Calculated properties

PBEsol run on BaScAs [P4/nmm], Pb substituting for As, 1 in 8 finished: density of states within about 0.4 eV of the Fermi level = 1.107 states/eV per atom
r2SCAN run on Ag4Zn2Ga5 [C2/m, monoclinic] finished: density of states within about 0.4 eV of the Fermi level = 0.297 states/eV per atom
PBEsol run on Y4GaTeSe2 [P2/m], Al substituting for Ga, 1 in 4 finished: density of states within about 0.4 eV of the Fermi level = 0.402 states/eV per atom
PBEsol run on Mg3Pt3Al2 [P6_3/mcm, hexagonal], In substitutional on Al, 1/8 substitution finished: density of states within about 0.4 eV of the Fermi level = 0.369 states/eV per atom
HSE06 run on Hf4Ti3N7 [R3m], O substituting for N (site 7 of 7), 14.3% O finished: density of states within about 0.4 eV of the Fermi level = 0.315 states/eV per atom
PBEsol run on Mg4Rh3Ni [R-3m, rhombohedral], neutral vacancy on the Mg sublattice (next to 3 Ni and 5 Rh), 32-atom simulation cell finished: density of states within about 0.4 eV of the Fermi level = 0.807 states/eV per atom
r2SCAN run on MnAl6 [Cmcm], Fe substituting for Mn, 1 in 4 finished: density of states within about 0.4 eV of the Fermi level = 0.289 states/eV per atom
PBEsol run on Sc6InGa5 [Immm, orthorhombic], neutral vacancy on the Sc sublattice (next to 6 Ga, 2 In and 6 Sc), 24-atom simulation cell finished: density of states within about 0.4 eV of the Fermi level = 0.629 states/eV per atom
PBEsol run on SrLa2Bi9 [P4/mmm, tetragonal], neutral vacancy on the Bi sublattice (site 3 of 4), 24-atom simulation cell finished: density of states within about 0.4 eV of the Fermi level = 0.572 states/eV per atom
PBEsol run on Ir3Ge [I4/mcm, tetragonal], neutral vacancy on the Ge sublattice, 32-atom simulation cell finished: density of states within about 0.4 eV of the Fermi level = 0.840 states/eV per atom
PBEsol run on La2Ni4GeSb3 [P-4m2], Si substituting for Sb (4-fold site), 1 in 12 finished: density of states within about 0.4 eV of the Fermi level = 0.528 states/eV per atom
r2SCAN+D3(BJ) run on Hf4ZrSe6Te4 [P3m1, trigonal], neutral native Se interstitial, 45-atom simulation cell finished: density of states within about 0.4 eV of the Fermi level = 0.174 states/eV per atom
vdW-DF2 run on Sc6Ir5Pt [Cmmm], neutral Sc-on-Ir antisite (site 3 of 3), 36-atom cell finished: density of states within about 0.4 eV of the Fermi level = 0.558 states/eV per atom
PBEsol run on D024 TiPd3, Mo substitutional on Ti (site 2 of 2), 1/12 substitution finished: density of states within about 0.4 eV of the Fermi level = 0.605 states/eV per atom
r2SCAN run on MnNb2S6, neutral S vacancy (site 2 of 3) in a sheet, 27-atom cell (remark: not the ground state) finished: density of states within about 0.4 eV of the Fermi level = 0.216 states/eV per atom, spin polarisation near the Fermi level = -25.47 %, net spin moment of the cell = 9.152 μB, largest spin moment on one atom = 3.606 μB
r2SCAN run on Mg3La4Zn [P4/mmm], neutral La vacancy (14-fold site), 32-atom cell finished: density of states within about 0.4 eV of the Fermi level = 1.002 states/eV per atom
r2SCAN-L run on MoPAs [C2/m, monoclinic], neutral vacancy on the As sublattice, 36-atom simulation cell finished: density of states within about 0.4 eV of the Fermi level = 0.414 states/eV per atom
LDA run on RaPtBiO6 [P312, trigonal] finished: density of states within about 0.4 eV of the Fermi level = 0.630 states/eV per atom
r2SCAN run on Ta5Te2, two-dimensional structure finished: density of states within about 0.4 eV of the Fermi level = 0.633 states/eV per atom
MN12-L run on bcc Ag finished: density of states within about 0.4 eV of the Fermi level = 0.297 states/eV per atom
rev-vdW-DF2 run on GdFeO3-type LaTiO3, Cd substitutional on La, 25% Cd doping finished: density of states within about 0.4 eV of the Fermi level = 0.438 states/eV per atom
PBEsol run on L12 CrNi3, neutral O in an interstitial position, 32-atom simulation cell finished: density of states within about 0.4 eV of the Fermi level = 1.183 states/eV per atom, spin polarisation near the Fermi level = 57.93 %, net spin moment of the cell = 21.76 μB, largest spin moment on one atom = 2.196 μB
r2SCAN+rVV10+SOC run on Sn6Sb2TeSe3 [P-1], Cl substituting for Se (site 2 of 2), 1 in 9 (remark: doubtful: the cells may differ in a second way, such as a distortion that only some of them made, so their differences needn't come from the stated change) finished: density of states within about 0.4 eV of the Fermi level = 0.348 states/eV per atom
r2SCAN run on Zr2Pd4ZnAl [P-3m1, trigonal], In substitutional on Pd (next to 4 Pd, 3 Zn and 4 Zr), 1/16 substitution finished: density of states within about 0.4 eV of the Fermi level = 0.530 states/eV per atom
optB88-vdW run on SrZn3Sb3 [R-3], neutral Zn-on-Sb antisite, 28-atom cell finished: density of states within about 0.4 eV of the Fermi level = 0.261 states/eV per atom
HSE06 run on Mg3Pd4In2 [P-3m1, trigonal], neutral Pd antisite on the In site, 36-atom simulation cell finished: density of states within about 0.4 eV of the Fermi level = 0.300 states/eV per atom
PBEsol run on Sr5InAl8 [R-3m, rhombohedral] finished: density of states within about 0.4 eV of the Fermi level = 0.467 states/eV per atom
v2-sregTM run on 1T'-TaTe2 [C2/m] finished: density of states within about 0.4 eV of the Fermi level = 0.387 states/eV per atom
PBEsol run on Cu3Au-type MnPt3, Pd substitutional on Pt, 1/24 substitution finished: density of states within about 0.4 eV of the Fermi level = 0.878 states/eV per atom, spin polarisation near the Fermi level = 37.91 %, net spin moment of the cell = 33.44 μB, largest spin moment on one atom = 3.784 μB
r2SCAN run on Ag5Au3Al6 [Amm2, orthorhombic] finished: density of states within about 0.4 eV of the Fermi level = 0.217 states/eV per atom
rVV10 run on Hf2Se3Te [P3m1, trigonal] finished: density of states within about 0.4 eV of the Fermi level = 0.191 states/eV per atom
PBEsol run on hexagonal NiSe [P6_3/mmc, hexagonal] finished: density of states within about 0.4 eV of the Fermi level = 0.679 states/eV per atom